Computed values

Task: estimate the rev-vdW-DF2 result for SiCl3F adsorbed on Si-terminated PtSi(011) (axes b < a < c) (remark: this method missed its lab check).
Answer: energy of adsorption (negative = exothermic) -0.38 eV and formation energy ΔEf with respect to gaseous HF, SiH4, HCl and H2 -4.01 eV

Task: estimate the PBE0-D3(BJ) result for the gas-phase reaction Hf(CH2Ph)Cl3 → HfCl3 + CH2Ph (remark: not checked against measurements).
Answer: DH_298 (bond dissociation enthalpy) 273.0 kJ/mol and molar reaction entropy Δ_rS_m at 298 K and 1 bar 176 J/(mol K)

Task: estimate the rev-vdW-DF2 result for SiOC(CF3)(CHC(CF3)(O))/Rh(111).
Answer: Bader net charge Q_ads 0.08 e, work function shift on adsorption at 1 adsorbate per 1.57 nm² 0.19 eV and highest harmonic vibrational frequency of the adsorbate 3048 cm^-1

Q: What does r2SCAN+rVV10 give for a ferroelectric o-phase (Pca21) Hf0.5Zr0.5O2 (001) layer between two grounded N-terminated TaN (111) contacts (8 cation planes thick, ordered alloy, rock-salt TaN strained to fit the film, abrupt single-domain model, polarization counted from cubic fluorite, polarity named as it started, at the interface that the polarization points toward) (remark: not checked against measurements; the film didn't stay uniform, so its phase and any polarization are only the starting ones; an electrode reconstructed; the film reconstructed here)?
A: The film–electrode spacing, measured from the outermost cations to the first electrode plane is 1.88 Å, the buckling Δz of the first electrode plane is 0.35 Å, the Bader charge per unit area of the electrode half nearer the interface is -3.94 e/nm², the average Bader charge per O atom in the film's outermost O layer is -1.27 e and the max. height of film O above the film's terminating cation layer is 0.23 Å.

Task: estimate the r²SCAN result for H grain-boundary diffusion in the (11-22)[1-100] symmetric tilt GB of HCP Ru (remark: this method missed its lab check).
Answer: H interstitial migration barrier along [1-100] 0.62 eV and H interstitial migration barrier along [11-2-3] 0.45 eV

Task: estimate the r2SCAN + T-matrix and Boltzmann transport result for the point defect Ce_{C} in diamond (C) (neutral) (remark: this method missed its lab check).
Answer: concentration of defects at which the phonon thermal conductivity at 300 K falls by 10% 1.2e+18 cm⁻³ and concentration of defects at which the phonon thermal conductivity at 300 K falls by 50% 1.5e+19 cm⁻³

Task: estimate the r2SCAN+rVV10//rev-vdW-DF2 result for the reaction NH* + O* → OH* + N* on Al/Sc-terminated Al3Sc(111) (remark: not checked against measurements).
Answer: energy of reaction with all species adsorbed separately 1.64 eV

Q: What does HSE06 on r2SCAN geometries give for an H atom (neighbours Ga at 1.70 Å (which has 3 O), Zn at 1.78 Å (3 O); nearest O at 2.63 and 2.76 Å) at an O vacancy holding one H (charge +1; as H on metal; the missing O was bonded to 1 In, 1 Ga and 2 Zn; nearest metals Ga at 1.9 Å, Zn at 2.0 Å, Zn at 2.4 Å, In at 2.8 Å and Zn at 3.6 Å) in a-InGaZnO (In:Ga:Zn = 1:3:6) (remark: such values missed their lab check, which had only other elements; a learned potential made the glass)?
A: The ²H NMR quadrupolar coupling parameter C_Q is 0.051 MHz and the quadrupolar asymmetry is 0.59.

Q: What does harmonic transition-state theory on rev-vdW-DF2 give for the reaction CH3CH2OH* → CH3CHOH* + H* on Mo(110) precovered with 10.7 F per nm² (1.12 nm² cell) (remark: this method missed its lab check on clean surfaces' barriers; the layer has a lower arrangement that the search missed; the barrier may be too high, as the path starts above the reactants' lowest state; the layer rearranges into a higher form than its reference, and a lower one may exist; any barrier to entering the layer is left out)?
A: The common logarithm of the reaction probability per surface collision from the gas phase at 300 °C, layer blocking not included is -3.8.

Task: estimate the DD-PBE0 result for N on O's site in amorphous In-Ga-Zn oxide (In:Ga:Zn = 1:4:1) (mean over sites, Fermi level at the conduction band minimum, against ½N2 and ½O2) (remark: a learned potential made the glass; not checked against measurements, and a related check on crystals missed; a single hole may be bound too weakly).
Answer: ΔEf (charge 0) 4.65 eV

Q: What does rev-vdW-DF2 give for O adlayer on the mixed Co/Si-terminated CoSi2(110) surface (1.21 nm² cell) (remark: not checked against measurements; the surface itself rearranges; lies above a mixture of thinner and denser layers in rev-vdW-DF2)?
A: The mean reaction energy per adsorbate for forming the adlayer from O2(g), at 7.4 nm⁻² is -3.62 eV and the mean reaction energy per adsorbate for forming the adlayer from O2(g), at 12.4 nm⁻² is -3.47 eV.

Q: What does harmonic transition-state theory on r2SCAN+rVV10//rev-vdW-DF2 give for the reaction Ir(Me-amd)(CO)* → Ir(CO)* + Me-amd* on Ir(111) (Me-amd: N,N'-dimethylacetamidinate) (remark: the same calculation in rev-vdW-DF2 missed its lab check on barriers)?
A: The log10(kf/s⁻¹) at 200 °C is 10.5, the log10(kf/s⁻¹) at 300 °C is 11.1, the log10(kf/s⁻¹) at 400 °C is 11.4 and the log10(k_rev/s⁻¹) at 300 °C, per site at unit coverages is 12.0.